First-principles data

Task: estimate the MS-PBEl result for CaRh3InGe [P-6m2].
Answer: enthalpy of formation -0.52 eV per atom

Q: What does PBEsol give for Hg2BeMgS4 [#121]?
A: The enthalpy of formation is -0.70 eV per atom.

Q: What does PET-OMAD-S (machine-learned potential) give for Sn2Pd2AuSb [#166]?
A: The enthalpy of formation is -0.24 eV per atom.

Q: What does PBEsol give for Be2Cd2MgTe5 [#119]?
A: The enthalpy of formation is -0.40 eV per atom.

Q: What does HSE06 give for Sn2MgBeP4 [#121]?
A: The enthalpy of formation is -0.32 eV per atom.

Q: What does PBEsol give for AlGa4NAs4 [#160]?
A: The enthalpy of formation is -0.23 eV per atom.

Q: What does PBEsol give for Ca2SeTe [#123]?
A: The enthalpy of formation is -1.81 eV per atom.

Task: estimate the MACE-MPA-0+D3(BJ) (machine-learned potential) result for InHg2AgSeS3 [#8].
Answer: enthalpy of formation -0.33 eV per atom